Sr2Pd5As2 (strontium palladium arsenide) [P4/mmm] was studied in DFT (r2SCAN), where its Im ε_inter at ħω = 0.5 eV equals 43, its Im ε_inter at ħω = 0.75 eV equals 25, its Im ε_inter at ħω = 1 eV equals 17, its Im ε_inter at ħω = 1.25 eV equals 9.9, its Im ε_inter at ħω = 1.5 eV equals 9.3 and its Im ε_inter at ħω = 2 eV equals 10. the Sr-Rh-Ga compound SrRhGa6 [P4/mmm] was studied in DFT (r2SCAN), where its Im ε_inter at ħω = 0.5 eV equals 72, its Im ε_inter at ħω = 0.75 eV equals 56, its Im ε_inter at ħω = 1 eV equals 40, its Im ε_inter at ħω = 1.25 eV equals 26, its Im ε_inter at ħω = 1.5 eV equals 20 and its Im ε_inter at ħω = 2 eV equals 19. Zr5Si (zirconium silicide) [Cmmm] was studied in DFT (r2SCAN), where its Im ε_inter at ħω = 3 eV equals 17 and its Im ε_inter at ħω = 5 eV equals 9.3. SrPdCuP2 (strontium palladium copper phosphide) [I-4m2] was studied in DFT (r2SCAN), where its Im ε_inter at ħω = 3 eV equals 12 and its Im ε_inter at ħω = 5 eV equals 8.1. La3Ag4Al4 [Immm] was studied in DFT (r2SCAN), where its Im ε_inter at ħω = 0.5 eV equals 87, its Im ε_inter at ħω = 0.75 eV equals 45, its Im ε_inter at ħω = 1 eV equals 28, its Im ε_inter at ħω = 1.25 eV equals 19, its Im ε_inter at ħω = 1.5 eV equals 13 and its Im ε_inter at ħω = 2 eV equals 11. Within DFT (r2SCAN), Sr2Cu2SbAs [P-6m2] is found to have an Im ε_inter at ħω = 0.5 eV of 0.48, an Im ε_inter at ħω = 0.75 eV of 0.38, an Im ε_inter at ħω = 1 eV of 0.34, an Im ε_inter at ħω = 1.25 eV of 1.6, an Im ε_inter at ħω = 1.5 eV of 2.8 and an Im ε_inter at ħω = 2 eV of 15. TbAg2Si2 (terbium silver silicide) [I4/mmm] was studied in DFT (r2SCAN), where its Im ε_inter at ħω = 3 eV equals 14 and its Im ε_inter at ħω = 5 eV equals 9.1. the Sr-La-Zn compound Sr3LaZn4 [P4/mmm] was studied in DFT (r2SCAN), where its Im ε_inter at ħω = 3 eV equals 5.1 and its Im ε_inter at ħω = 5 eV equals 4.8. the W-Pd-Pt compound WPdPt [Imm2] was studied in DFT (r2SCAN), where its Im ε_inter at ħω = 0.5 eV equals 31, its Im ε_inter at ħω = 0.75 eV equals 25, its Im ε_inter at ħω = 1 eV equals 30, its Im ε_inter at ħω = 1.25 eV equals 38, its Im ε_inter at ħω = 1.5 eV equals 33 and its Im ε_inter at ħω = 2 eV equals 28. ZrNi4Zn3 [Pmma] was studied in DFT (r2SCAN), where its Im ε_inter at ħω = 3 eV equals 16 and its Im ε_inter at ħω = 5 eV equals 7.6. Pd5Cu4Al [P4/mmm] was studied in DFT (r2SCAN), where its Im ε_inter at ħω = 3 eV equals 9.2 and its Im ε_inter at ħω = 5 eV equals 4.8. Within DFT (r2SCAN), the Y-Pd-Al compound YPd2Al9 [I41/amd] is found to have an Im ε_inter at ħω = 3 eV of 16 and an Im ε_inter at ħω = 5 eV of 6.2.